At the rev-vdW-DF2 with HSE06 band edges level, Au_Mo in molybdenite (MoS2) (P63/mmc, No. 194) (atoms exchanged with reservoirs of the pure elements) (remark: not checked against measurements) shows a midgap formation energy of 6.73 eV and a most stable charge state with the Fermi level at midgap of -1 e. According to HSE06, Si_As in ZB GaAs (atoms exchanged with reservoirs of the pure elements) (remark: not checked against measurements) has a midgap formation energy of 1.27 eV, a most stable charge state with the Fermi level at midgap of -1 e, a formation energy E_f of the defect with charge 0 for a Fermi level at the top of the valence band of 1.77 eV and a formation energy E_f of the defect with charge -1 for a Fermi level at the top of the valence band of 1.95 eV. According to r2SCAN with HSE06 band edges, Sb_Ta in B-Ta2O5 (C2/c, No. 15) (atoms exchanged with reservoirs of the pure elements) (remark: not checked against measurements) has a midgap formation energy of 5.72 eV and a most stable charge state with the Fermi level at midgap of 0.00 e. At the HSE06 level, Li_Y in cubic Y2O3 (Wyckoff site 8a, coordination number 6 with O ligands, mean distance 2.28 Å, each chemical potential equal to the energy per atom of the pure element) (remark: a hybrid suits this metal reservoir poorly; not checked against measurements) shows a midgap formation energy of 6.53 eV, a most stable charge state with the Fermi level at midgap of -2 e and a formation energy E_f of the defect with charge -2 for a Fermi level at the top of the valence band of 12.19 eV. At the HSE06 level, Si on W's site in 2H-WS2 (P63/mmc) (with the pure elements as reservoirs) (remark: a hybrid suits this metal reservoir poorly; not checked against measurements) shows a midgap formation energy of 3.96 eV, a most stable charge state with the Fermi level at midgap of -1 e, a formation energy E_f of the defect with charge 0 for a Fermi level at the top of the valence band of 4.40 eV, a formation energy E_f of the defect with charge -1 for a Fermi level at the top of the valence band of 4.76 eV and a formation energy E_f of the defect with charge -2 for a Fermi level at the top of the valence band of 5.61 eV. According to rev-vdW-DF2 with HSE06 band edges, N_i in tetragonal rutile SnO2 (atoms exchanged with reservoirs of the pure elements) (remark: a lower state may be missing; not checked against measurements) has a midgap formation energy of 4.66 eV and a most stable charge state with the Fermi level at midgap of 2 e. At the r2SCAN with HSE06 band edges + a polaron self-interaction correction level, As_S in zinc blende CdS (F-43m, No. 216) (atoms exchanged with reservoirs of the pure elements) (remark: not checked against measurements) shows a midgap formation energy of 2.50 eV and a most stable charge state with the Fermi level at midgap of 0.00 e. At the r2SCAN with HSE06 band edges level, Sc on Si's site in β-Si3N4 (P63/m) (with the pure elements as reservoirs) (remark: not converged with the cell's size; not checked against measurements) shows a midgap formation energy of 0.06 eV and a most stable charge state with the Fermi level at midgap of -1 e. According to HSE06, C_i in anatase TiO2 (atoms exchanged with reservoirs of the pure elements) (remark: a lower state may be missing; not checked against measurements) has a midgap formation energy of -2.38 eV, a most stable charge state with the Fermi level at midgap of 4 e and a formation energy E_f of the defect with charge +4 for a Fermi level at the top of the valence band of -9.74 eV. According to rev-vdW-DF2 with HSE06 band edges, Hf_C in diamond (C) (atoms exchanged with reservoirs of the pure elements) (remark: not converged with the cell's size; not checked against measurements) has a midgap formation energy of 13.20 eV and a most stable charge state with the Fermi level at midgap of 0.00 e. At the r2SCAN with HSE06 band edges level, interstitial As in wurtzite InN (P63mc) (with the pure elements as reservoirs) (remark: an unsure finite-size correction; a lower state may be missing; not checked against measurements) shows a midgap formation energy of 2.33 eV and a most stable charge state with the Fermi level at midgap of 3 e. According to HSE06, interstitial Cu in monoclinic ZrO2 (P21/c) (with the pure elements as reservoirs) (remark: a lower state may be missing; not checked against measurements) has a midgap formation energy of 2.00 eV, a most stable charge state with the Fermi level at midgap of 1 e, a formation energy E_f of the defect with charge +3 for a Fermi level at the top of the valence band of -3.98 eV, a formation energy E_f of the defect with charge +2 for a Fermi level at the top of the valence band of -3.14 eV, a formation energy E_f of the defect with charge +1 for a Fermi level at the top of the valence band of -0.64 eV and a formation energy E_f of the defect with charge -1 for a Fermi level at the top of the valence band of 8.66 eV. According to rev-vdW-DF2 with HSE06 band edges, Cr_i in zinc blende ZnSe (F-43m, No. 216) (atoms exchanged with reservoirs of the pure elements) (remark: a lower state may be missing; not checked against measurements) has a midgap formation energy of 2.22 eV and a most stable charge state with the Fermi level at midgap of 1 e. According to r2SCAN with HSE06 band edges, O on Ge's site in GeSi3 (P-4m2) (an ordered alloy, with the pure elements as reservoirs) (remark: not checked against measurements) has a midgap formation energy of -0.74 eV and a most stable charge state with the Fermi level at midgap of 0.00 e. According to HSE06, Be_Si in sinoite (Si2ON2) (atoms exchanged with reservoirs of the pure elements) (remark: not checked against measurements) has a midgap formation energy of 1.86 eV, a most stable charge state with the Fermi level at midgap of -2 e, a formation energy E_f of the defect with charge 0 for a Fermi level at the top of the valence band of 5.10 eV, a formation energy E_f of the defect with charge -1 for a Fermi level at the top of the valence band of 6.46 eV and a formation energy E_f of the defect with charge -2 for a Fermi level at the top of the valence band of 8.46 eV. According to rev-vdW-DF2 with HSE06 band edges, Sn_Se in α-As2Se3 (at the 4e position coordinated by 2 As atoms, mean bond length 2.41 Å, using elemental reservoirs) (remark: not checked against measurements) has a midgap formation energy of 0.95 eV and a most stable charge state with the Fermi level at midgap of 0.00 e. At the r2SCAN+rVV10 with HSE06 band edges level, O on P's site in zinc-blende InP (F-43m) (with the pure elements as reservoirs) (remark: not checked against measurements) shows a midgap formation energy of -0.84 eV and a most stable charge state with the Fermi level at midgap of 1 e. At the rev-vdW-DF2 with HSE06 band edges level, Li_Al in wurtzite AlN (atoms exchanged with reservoirs of the pure elements) (remark: not checked against measurements) shows a midgap formation energy of 3.65 eV and a most stable charge state with the Fermi level at midgap of -2 e. According to rev-vdW-DF2 with HSE06 band edges, As_O in ferroelectric orthorhombic HfO2 (Wyckoff 4a site with 3 Hf + 1 O neighbours, mean distance 2.21 Å, chemical potentials set to the elemental phases) (remark: not checked against measurements) has a midgap formation energy of 9.26 eV and a most stable charge state with the Fermi level at midgap of 1 e. According to r2SCAN with HSE06 band edges, N_C in 4H-SiC (P63mc, No. 186) (at the 2b position with 4 silicon neighbors averaging 1.88 Å away, atoms exchanged with the elements in their pure form) (remark: not checked against measurements) has a midgap formation energy of -1.28 eV and a most stable charge state with the Fermi level at midgap of 1 e. At the r2SCAN with HSE06 band edges level, Sn_Ga in beta-Ga2O3 (C2/m, No. 12) (4i lattice site bonded to 6 O, mean bond length 2.00 Å, formation energies referenced to the elements in their standard phases) (remark: not checked against measurements) shows a midgap formation energy of 0.17 eV and a most stable charge state with the Fermi level at midgap of 1 e. At the r2SCAN+rVV10 with HSE06 band edges level, C_Se in 2H-MoSe2 (atoms exchanged with reservoirs of the pure elements) (remark: not checked against measurements) shows a midgap formation energy of 3.36 eV and a most stable charge state with the Fermi level at midgap of 0.00 e. At the HSE06 level, Si_O in tetragonal SnO (atoms exchanged with reservoirs of the pure elements) (remark: an unsure finite-size correction; not checked against measurements) shows a midgap formation energy of 6.54 eV, a most stable charge state with the Fermi level at midgap of 0.00 e, a formation energy E_f of the defect with charge 0 for a Fermi level at the top of the valence band of 6.54 eV and a formation energy E_f of the defect with charge -2 for a Fermi level at the top of the valence band of 7.14 eV. According to r2SCAN+rVV10 with HSE06 band edges, H_Te in cubic ZnTe (F-43m, No. 216) (atoms exchanged with reservoirs of the pure elements) (remark: not checked against measurements) has a midgap formation energy of 3.23 eV and a most stable charge state with the Fermi level at midgap of 1 e.